Simulation summary

crystal  space group  system  theory  remark  result  lab value
Ba3 Mo1 O6  No. 12  (001) in-plane biaxial strain of -0.75%  r2SCAN+D3(BJ)-ATM  -  calculated smallest valence-to-conduction band gap at the same k-point 2.766 eV  -
O9 Si4 Sn1  No. 5  -  r2SCAN+rVV10  -  calculated smallest valence-to-conduction band gap at the same k-point 3.690 eV  -
Sn3Ge11  R3m  -  PBEsol  -  bulk elastic modulus 59 GPa  -
As1 In2 P1  No. 156  (0001) in-plane biaxial strain of -2.4%  r2SCAN  -  lattice parameter along the a axis 4.137 Å; c 14.12 Å; density 5.326 g/cc; avg. NN distance r$_{NN}$ 2.561 Å; minimum distance from P to its nearest neighbors 2.544 Å; distance from phosphorus to the furthest atom in its first coordination sphere 2.561 Å  -
Ge1 In2 N4 Sn1  No. 121  -  PBEsol  -  enthalpy of formation 0.12 eV per atom  -
Al3 As1 P2  No. 156  2 GPa  N12-SX  -  calculated smallest valence-to-conduction band gap at the same k-point 3.395 eV  -
Al4 Cu1 Ru1  No. 166  -  HSE06  -  lowest Γ-point phonon frequency excluding acoustic modes (imaginary reported as negative) 95.01 1/cm  -
Pd3 S2  No. 155  -  MACE-MPA-0 (machine-learned potential)  without LO-TO splitting  highest phonon wavenumber at q = 0 (without LO–TO splitting) 208 1/cm  -
Al1 Rh1  No. 123  constrained to the AgAl lattice  PBEsol  -  ρλ perpendicular to the c-axis 10.33 10⁻¹⁶ Ω m²; product of resistivity and electron mean free path along the c direction 6.690 10⁻¹⁶ Ω m²  -
Cs1 F6 H1 Hf1  No. 1  -  HSE12  -  average volume per atom 20.2 A^3/atom  -
Cu3 Sn4  No. 12  shear strain of +3.38% between the [100] and [010] directions  r2SCAN  without LO-TO splitting  highest phonon wavenumber at q = 0 (without LO–TO splitting) 185 1/cm  -
Au1 La1 Pb1 Se1 Te2  No. 63  -  PBEsol  without LO-TO splitting  highest phonon wavenumber at q = 0 (without LO–TO splitting) 155 1/cm  -
In1 Ni1 Sb1  No. 216  -  PBEsol  -  electrical resistivity at 300 K 11.1 μΩ-cm  -
Pt2 Si2 Ti1 Zr1  No. 115  (001) in-plane biaxial strain of -4.5%  r2SCAN  -  strain perpendicular to the (001) plane 5.506 %  -
Hf2NbAlC4  Pmmm  -  PBEsol  -  elastic-constant Debye temperature T$_D$ 619.6 K  -
Nb4RuAlN2  P-6m2  -  PBEsol  without LO-TO splitting  highest phonon wavenumber at q = 0 (without LO–TO splitting) 580 1/cm  -
Ge1 I1 Na1 O6  No. 149  (0001) in-plane biaxial strain of -3%  sX-LDA  -  average volume per atom 11.1 A^3/atom  -
As4 Be1 Cd1 Si2  No. 82  -  HSE06  -  lowest Γ-point phonon frequency excluding acoustic modes (imaginary reported as negative) 79.35 1/cm  -
Cd1 K1 Li1 O2  No. 156  -  PBEsol  -  maximum phonon frequency at Γ (simulation cell) 498.8 1/cm  -
Cu1 Nb1 Pd2  No. 123  -  PET-OMat-S (machine-learned potential)  without LO-TO splitting  highest phonon wavenumber at q = 0 (without LO–TO splitting) 198 1/cm  -
In1 Pd1 Rh1 Y1  No. 216  -  LDA  -  average volume per atom 17.6 A^3/atom  -
As1 Ba1 Pd1  No. 187  -  r2SCAN  -  lowest Γ-point phonon frequency excluding acoustic modes (imaginary reported as negative) 85.32 1/cm  -
Fe1 Ni7  No. 225  -  MACE-MPA-0 (machine-learned potential)  -  v$_L$ (polycrystal) 6.179 km/s; transverse elastic wave velocity in the polycrystal 3.313 km/s; elastic-constant Debye temperature T$_D$ 494.9 K  -
Mg1 O3 Si1  No. 72  -  r2SCAN+D3(BJ)  doubtful: it includes the strain energy of another functional's geometry  enthalpy of formation -3.02 eV per atom  Mg1 O3 Si1 (enstatite, Pbca): formation enthalpy = -1545.6 kJ/mol, or -3.2038 eV/atom (298.15 K)
Al5P4Sb  R3m  -  PET-MAD-S 1.6 (machine-learned potential)  -  enthalpy of formation -0.59 eV per atom  -
Ag2 Ge1 La1 Si1  No. 107  (001) in-plane biaxial strain of +2.4%  HSE06  without LO-TO splitting  highest phonon wavenumber at q = 0 (without LO–TO splitting) 356 1/cm  -
Al1 Nb1 O4  No. 13  -  HISS  -  Voigt–Reuss–Hill shear modulus 107.2 GPa; E$_{VRH}$ 279.6 GPa; maximum phonon frequency at Γ (simulation cell) 887.9 1/cm; ν$_H$ 0.304; v$_L$ (polycrystal) 8.581 km/s; transverse elastic wave velocity in the polycrystal 4.556 km/s  -
Al2 Cu1 Ru1  No. 160  -  PET-OMat-S (machine-learned potential)  -  bulk elastic modulus 132 GPa  -
Al2 Ga1 In3 N6  No. 156  (0001) in-plane biaxial strain of +2.4%  PET-OMAD-S (machine-learned potential)  -  E$_{strained}$ − E$_{unstrained}$ 13.38 meV atom⁻¹; mean in-plane stress (negative in compression) 6.528 GPa  -
Cs1 F1 H2 Sr1  No. 123  (001) in-plane biaxial strain of +1%  OFR2  -  E$_{strained}$ − E$_{unstrained}$ 0.307 meV atom⁻¹; mean in-plane stress (negative in compression) 0.508 GPa  -
Al1 Ga1 N1 P1  No. 31  -  r2SCAN  -  bulk elastic modulus 119 GPa  -
Cs2SeBr6  Fm-3m  -  RS-DDH  -  calculated energy gap 3.24 eV  -